Calculations on a surface Pt atom (bonded to 9 Pt, and to N of the adsorbate; 0.1 Å above the adsorbate-free surface's top heavy atom; one of 3 alike) beside the adsorbed product of the step NH2* → NH* + H* (earlier: NH2 is adsorbed alone) on bare Pt(111) (coverage 0.94 per nm²) with RPBE ΔSCF on r²SCAN+rVV10 geometries (remark: the program warned about the relaxation's electronic state; the product may have lower forms) yield a core-level Pt 4f7/2 binding energy (from the Fermi level, calibrated to one measured line) of 71.37 eV and a core-level Pt 4f7/2 binding-energy shift (relative to the substrate's own line) of 0.31 eV.